gaseous Al(MeCp)(CH3)2, 10 Pa in N2 carrier gas at 100 Pa by unimolecular rate theory on PBE0-D3(BJ) (remark: the same calculation in ωB97M-V missed its lab check on main-group rates) -> log10 of an upper bound on the total one-step unimolecular decomposition rate in s⁻¹ (100 °C) -13.1, log10 of an upper bound on the total one-step unimolecular decomposition rate in s⁻¹ (200 °C) -7.5, log10 of an upper bound on the total one-step unimolecular decomposition rate in s⁻¹ (300 °C) -3.9, log10 of an upper bound on the total one-step unimolecular decomposition rate in s⁻¹ (400 °C) -1.3, temperature at which an upper bound on the total one-step unimolecular decomposition rate reaches 0.01 s⁻¹ 370 °C
gaseous SiF3CH3, 10 Pa in 100 Pa of N2 by unimolecular rate theory on ωB97M-V//PBE0-D3(BJ) (remark: this method missed its lab check on main-group rates) -> log10 of an upper bound on the total one-step unimolecular decomposition rate in s⁻¹ (100 °C) -42.3, log10 of an upper bound on the total one-step unimolecular decomposition rate in s⁻¹ (200 °C) -29.4, log10 of an upper bound on the total one-step unimolecular decomposition rate in s⁻¹ (300 °C) -21.1, log10 of an upper bound on the total one-step unimolecular decomposition rate in s⁻¹ (400 °C) -15.2
gaseous MoO2Cl2, 10 Pa in N2 carrier gas at 100 Pa by unimolecular rate theory on ωB97M-V//PBE0-D3(BJ) (remark: this method missed its lab check on main-group rates) -> log10 of an upper bound on the total one-step unimolecular decomposition rate in s⁻¹ (100 °C) -39.3, log10 of an upper bound on the total one-step unimolecular decomposition rate in s⁻¹ (200 °C) -27.8, log10 of an upper bound on the total one-step unimolecular decomposition rate in s⁻¹ (300 °C) -20.4, log10 of an upper bound on the total one-step unimolecular decomposition rate in s⁻¹ (400 °C) -15.4
gaseous (CH3)2NNH2, 10 Pa in N2 carrier gas at 100 Pa by unimolecular rate theory on r²SCAN-D4//PBE0-D3(BJ) (remark: the same calculation in ωB97M-V missed its lab check on main-group rates) -> log10 of an upper bound on the total one-step unimolecular decomposition rate in s⁻¹ (100 °C) -12.6, log10 of an upper bound on the total one-step unimolecular decomposition rate in s⁻¹ (200 °C) -6.3, log10 of an upper bound on the total one-step unimolecular decomposition rate in s⁻¹ (300 °C) -2.4, log10 of an upper bound on the total one-step unimolecular decomposition rate in s⁻¹ (400 °C) 0.1, temperature at which an upper bound on the total one-step unimolecular decomposition rate reaches 0.01 s⁻¹ 315 °C
gaseous Ru(dmbd)(CO)3, 10 Pa in 100 Pa of N2, dmbd: 2,3-dimethylbutadiene by unimolecular rate theory on ωB97M-V//PBE0-D3(BJ) (remark: this method missed its lab check on main-group rates) -> log10 of an upper bound on the total one-step unimolecular decomposition rate in s⁻¹ (100 °C) -4.2, log10 of an upper bound on the total one-step unimolecular decomposition rate in s⁻¹ (200 °C) 0.7, log10 of an upper bound on the total one-step unimolecular decomposition rate in s⁻¹ (300 °C) 3.8, log10 of an upper bound on the total one-step unimolecular decomposition rate in s⁻¹ (400 °C) 5.7, temperature at which an upper bound on the total one-step unimolecular decomposition rate reaches 0.01 s⁻¹ 140 °C
gaseous NbCl3, 10 Pa in N2 carrier gas at 100 Pa by unimolecular rate theory on r²SCAN-D4//PBE0-D3(BJ) (remark: the same calculation in ωB97M-V missed its lab check on main-group rates) -> log10 of an upper bound on the total one-step unimolecular decomposition rate in s⁻¹ (100 °C) -45.0, log10 of an upper bound on the total one-step unimolecular decomposition rate in s⁻¹ (200 °C) -32.8, log10 of an upper bound on the total one-step unimolecular decomposition rate in s⁻¹ (300 °C) -24.9, log10 of an upper bound on the total one-step unimolecular decomposition rate in s⁻¹ (400 °C) -19.4
gaseous CH3C(CH2)CCH, 10 Pa in N2 carrier gas at 100 Pa by unimolecular rate theory on PBE0-D3(BJ) (remark: the same calculation in ωB97M-V missed its lab check on main-group rates; faster routes may be missing) -> log10 of an upper bound on the total one-step unimolecular decomposition rate in s⁻¹ (100 °C) -31.8, log10 of an upper bound on the total one-step unimolecular decomposition rate in s⁻¹ (200 °C) -21.1, log10 of an upper bound on the total one-step unimolecular decomposition rate in s⁻¹ (300 °C) -14.1, log10 of an upper bound on the total one-step unimolecular decomposition rate in s⁻¹ (400 °C) -9.2, temperature at which an upper bound on the total one-step unimolecular decomposition rate reaches 0.01 s⁻¹ 635 °C
gaseous CH3CH(CH3)NCCH2, 10 Pa in N2 carrier gas at 100 Pa by unimolecular rate theory on ωB97M(2)//PBE0-D3(BJ) (remark: the same calculation in ωB97M-V missed its lab check on main-group rates; faster routes may be missing) -> log10 of an upper bound on the total one-step unimolecular decomposition rate in s⁻¹ (100 °C) -12.3, log10 of an upper bound on the total one-step unimolecular decomposition rate in s⁻¹ (200 °C) -5.5, log10 of an upper bound on the total one-step unimolecular decomposition rate in s⁻¹ (300 °C) -1.3, log10 of an upper bound on the total one-step unimolecular decomposition rate in s⁻¹ (400 °C) 1.4, temperature at which an upper bound on the total one-step unimolecular decomposition rate reaches 0.01 s⁻¹ 280 °C